According to DFT-PBE, GaIn3O6 (Cm) (remark: doubtful) has a harmonic average of the effective mass of holes over crystal directions of 2.691 m0.
At the PBE+D3(BJ) level, ordered W0.5Mo0.5SSe (Pm, No. 6) shows a harmonic average of the effective mass of holes over crystal directions of 0.810 m0.
At the DFT-PBEsol level, Ta2NbVO10 (Pm, No. 6) shows a harmonic average of the effective mass of holes over crystal directions of 1.823 m0.
At the DFT-PBEsol level, CaMgO4 (P2_1/c, No. 14) shows a harmonic average of the effective mass of holes over crystal directions of 1.951 m0, a shear modulus (VRH average) of 42.29 GPa, an E_VRH of 112.8 GPa, a ν_VRH of 0.333, a polycrystalline longitudinal sound velocity of 7.247 km s⁻¹ and a v_t (polycrystal) of 3.623 km s⁻¹.
At the PBE+D3(BJ) level, Li3Ga2AlS6 (C2/m, No. 12) (remark: doubtful) shows a harmonic average of the effective mass of holes over crystal directions of 0.591 m0.
At the DFT-PBE level, SnPtSe4 (Imma) shows a harmonic average of the effective mass of holes over crystal directions of 0.557 m0.
According to r2SCAN+D3(BJ), a sheet of Ga4SeS3 (Cm) (1 layer) (remark: doubtful) has a harmonic average of the effective mass of holes over crystal directions of 2.871 m0.
At the DFT (r2SCAN) level, ordered Sn0.5Si0.5O2 (I4_1md, No. 109) shows a harmonic average of the effective mass of holes over crystal directions of 1.412 m0.